Calculated properties

a trigonal Fe5Co(11-20) slab (#164) (outermost layer Fe5Co, subsurface Fe5Co) was studied in r²SCAN, where its E_surf equals 2.58 J/m2. The H interstitial in cubic Ca2Ge (#225) was studied in r²SCAN with HSE06 band edges (remark: further charges may be stable), where its ZPL energy for hole capture by the -1 charge state equals 0.83 eV and its structural relaxation energy after a defect of charge -1 captures a hole equals 0.48 eV.